Calculated properties

At the B2GP-PLYP-D3(BJ)//ωB97X-D3(BJ) level, the gas-phase dissociative electron attachment e⁻ + c-C4H7F → C4H7 (SMILES [CH]1CCC1) + F⁻ (parent molecule: fluorocyclobutane) (remark: not checked against measurements) shows a thermodynamic threshold energy at 0 K of 1.53 eV. According to ωB97M-V//ωB97X-D3(BJ), electron-impact dissociative attachment of MoCl(CO)₄ gas forming Mo(CO)₄ and Cl⁻ (remark: not checked against measurements) has a thermodynamic threshold energy at 0 K of -0.32 eV. At the B2GP-PLYP-D3(BJ)//ωB97X-D3(BJ) level, the gas-phase dissociative electron attachment e⁻ + SeMe(SiH3) → Se(SiH3)⁻ + CH3 (remark: not checked against measurements) shows a thermodynamic threshold energy at 0 K of -0.01 eV. At the CCSD(T)//ωB97X-D3(BJ) level, the gas-phase dissociative ionization e⁻ + Si(nPr)F3 → Si(nPr)F2⁺ + F + 2 e⁻ (remark: not checked against measurements) shows a thermodynamic threshold energy at 0 K of 14.28 eV. According to ωB97M-V//ωB97X-D3(BJ), the gas-phase dissociative ionization e⁻ + Mo(NtBu)(OH)2 → Mo(NtBu)(OH)⁺ + OH + 2 e⁻ (remark: not checked against measurements; a ground state's spin is unsure) has a thermodynamic threshold energy at 0 K of 11.25 eV. According to ωB97M-V//ωB97X-D3(BJ), the gas-phase dissociative electron attachment e⁻ + ZnMe(CH2Ph) → Zn(CH2Ph) + CH3⁻ (remark: not checked against measurements) has a thermodynamic threshold energy at 0 K of 3.04 eV. At the ωB97M-V//ωB97X-D3(BJ) level, the gas-phase dissociative ionization e⁻ + WCl2Br → WClBr + Cl⁺ + 2 e⁻ (remark: not checked against measurements; a ground state's spin is unsure) shows a thermodynamic threshold energy at 0 K of 17.43 eV. At the r2SCAN-D4//ωB97X-D3(BJ) level, the gas-phase dissociative electron attachment e⁻ + GeH3(NHMe) → GeH2(NHMe) + H⁻ (remark: not checked against measurements) shows a thermodynamic threshold energy at 0 K of 2.55 eV. At the PBE0-D3(BJ)//ωB97X-D3(BJ) level, the gas-phase ion-pair formation e⁻ + FeCpCl → FeCl⁺ + Cp⁻ + e⁻ (remark: not checked against measurements) shows a thermodynamic threshold energy at 0 K of 9.96 eV. According to PBE0-D3(BJ)//ωB97X-D3(BJ), the gas-phase ion-pair formation e⁻ + MgCp(SMe) → MgCp⁺ + SMe⁻ + e⁻ (remark: not checked against measurements) has a thermodynamic threshold energy at 0 K of 8.07 eV. At the CCSD(T)//ωB97X-D3(BJ) level, I⁻ formation from gaseous ReI₃ by electron-induced ion-pair dissociation, leaving ReI₂⁺ (remark: not checked against measurements) shows a thermodynamic threshold energy at 0 K of 7.49 eV. At the B2GP-PLYP-D3(BJ)//ωB97X-D3(BJ) level, the gas-phase dissociative electron attachment e⁻ + SbOCl → SbCl⁻ + O (remark: not checked against measurements) shows a thermodynamic threshold energy at 0 K of 3.06 eV. At the PBE0-D3(BJ)//ωB97X-D3(BJ) level, the gas-phase dissociative ionization e⁻ + SiMe3(dmae) → SiMe3⁺ + dmae + 2 e⁻ (dmae: 2-dimethylaminoethoxo) (remark: not checked against measurements) shows a thermodynamic threshold energy at 0 K of 10.90 eV. At the B2GP-PLYP-D3(BJ)//ωB97X-D3(BJ) level, the electron-attachment-induced fragmentation of vapor-phase IrF₆ into IrF₅⁻ and neutral F (remark: not checked against measurements; includes a large, rough spin-orbit shift) shows a thermodynamic threshold energy at 0 K of -1.83 eV. According to r2SCAN-D4//ωB97X-D3(BJ), the gas-phase dissociative ionization e⁻ + HfCp2Br2 → HfCpBr2⁺ + Cp + 2 e⁻ (remark: not checked against measurements) has a thermodynamic threshold energy at 0 K of 10.46 eV. At the B2GP-PLYP-D3(BJ)//ωB97X-D3(BJ) level, I⁻ formation from gaseous RuI₂(CO)₄ by electron-induced ion-pair dissociation, leaving RuI(CO)₄⁺ (remark: not checked against measurements) shows a thermodynamic threshold energy at 0 K of 6.85 eV. At the PBE0-D3(BJ)//ωB97X-D3(BJ) level, the gas-phase dissociative electron attachment e⁻ + MoO2(NMe2) → MoO2⁻ + NMe2 (remark: not checked against measurements) shows a thermodynamic threshold energy at 0 K of 1.74 eV. According to r2SCAN-D4//ωB97X-D3(BJ), the gas-phase dissociative ionization e⁻ + BClBr → BCl⁺ + Br + 2 e⁻ (remark: not checked against measurements) has a thermodynamic threshold energy at 0 K of 12.70 eV. At the ωB97M-V//ωB97X-D3(BJ) level, the gas-phase dissociative ionization e⁻ + TeH(tBu) → Te(tBu)⁺ + H + 2 e⁻ (remark: not checked against measurements) shows a thermodynamic threshold energy at 0 K of 10.68 eV. At the r2SCAN-D4//ωB97X-D3(BJ) level, the gas-phase dissociative ionization e⁻ + ZnCl2(AsH3) → ZnCl(AsH3)⁺ + Cl + 2 e⁻ (remark: not checked against measurements) shows a thermodynamic threshold energy at 0 K of 10.84 eV. At the PBE0-D3(BJ)//ωB97X-D3(BJ) level, the gas-phase ion-pair formation e⁻ + HfCp(NMe2)3 → HfCp(NMe2)2⁺ + NMe2⁻ + e⁻ (remark: not checked against measurements) shows a thermodynamic threshold energy at 0 K of 8.55 eV. At the ωB97M-V//ωB97X-D3(BJ) level, the gas-phase dissociative electron attachment e⁻ + SiPhF3 → SiF3⁻ + Ph (remark: not checked against measurements) shows a thermodynamic threshold energy at 0 K of 2.23 eV. At the r2SCAN-D4//ωB97X-D3(BJ) level, the gas-phase dissociative ionization e⁻ + CoH2F → CoH2⁺ (rearranged) + F + 2 e⁻ (remark: not checked against measurements; a ground state's spin is unsure; a species has a lower, rearranged form) shows a thermodynamic threshold energy at 0 K of 11.31 eV. According to PBE0-D3(BJ)//ωB97X-D3(BJ), the gas-phase dissociative electron attachment e⁻ + SnMe(OMe)2 → SnMe(OMe) + OCH3⁻ (remark: not checked against measurements) has a thermodynamic threshold energy at 0 K of 0.36 eV. At the CCSD(T)//ωB97X-D3(BJ) level, the gas-phase dissociative electron attachment e⁻ + SiH2(OMe) → SiH2⁻ + OCH3 (remark: not checked against measurements) shows a thermodynamic threshold energy at 0 K of 2.65 eV. At the ωB97M-V//ωB97X-D3(BJ) level, the gas-phase dissociative electron attachment e⁻ + HfCl4(PMe3) → HfCl3(PMe3) + Cl⁻ (remark: not checked against measurements) shows a thermodynamic threshold energy at 0 K of 1.50 eV. At the B2GP-PLYP-D3(BJ)//ωB97X-D3(BJ) level, the gas-phase dissociative electron attachment e⁻ + TaO(OMe)3 → TaO(OMe)2⁻ + OCH3 (remark: not checked against measurements) shows a thermodynamic threshold energy at 0 K of 4.06 eV. At the CCSD(T)//ωB97X-D3(BJ) level, the gas-phase dissociative ionization e⁻ + SiH3CH2SiH2Me → SiH3CH2SiH2 + CH3⁺ + 2 e⁻ (parent molecule: 1,3-disilabutane) (remark: not checked against measurements) shows a thermodynamic threshold energy at 0 K of 13.59 eV. At the ωB97M-V//ωB97X-D3(BJ) level, the gas-phase dissociative ionization e⁻ + SiEt2Cl2 → SiEtCl2 + C2H5⁺ + 2 e⁻ (remark: not checked against measurements) shows a thermodynamic threshold energy at 0 K of 11.87 eV. At the PBE0-D3(BJ)//ωB97X-D3(BJ) level, electron-impact cracking of SrI₂ gas to SrI⁺ + I + 2e⁻ (remark: not checked against measurements) shows a thermodynamic threshold energy at 0 K of 9.22 eV. At the B2GP-PLYP-D3(BJ)//ωB97X-D3(BJ) level, the gas-phase dissociative electron attachment e⁻ + Rh(EtCp)(cod) → Rh(cod) + EtCp⁻ (cod: 1,5-cyclooctadiene) (remark: not checked against measurements) shows a thermodynamic threshold energy at 0 K of 2.62 eV. At the ωB97M-V//ωB97X-D3(BJ) level, the gas-phase dissociative ionization e⁻ + BCl(NEtMe) → B(NEtMe) + Cl⁺ + 2 e⁻ (remark: not checked against measurements) shows a thermodynamic threshold energy at 0 K of 16.63 eV.